At the r2SCAN level, CaSr$_2$AsPO$_8$ [R3m, #160] (remark: doubtful: the cell and its end members may not have kept one structure) shows a mixing enthalpy with respect to R-3m Sr$_2$CaP$_2$O$_8$ and R-3m Sr$_2$CaAs$_2$O$_8$ of 9.556 meV atom⁻¹.